Simulation summary

PBE+D3 predicts that Li4SeSO8 (space group P-1) (remark: doubtful: it includes the strain energy of another functional's geometry) has a formation energy referenced to the P21/c phases of Li₂SO₄ and Li₂SeO₄ of 3.075 meV per atom.
r2SCAN+rVV10 predicts that Li₈SeS₃O₁₆ (space group P1, No. 1) (remark: doubtful: it includes the strain energy of another functional's geometry) has a formation energy referenced to the P21/c phases of Li₂SO₄ and Li₂SeO₄ of 1.883 meV per atom.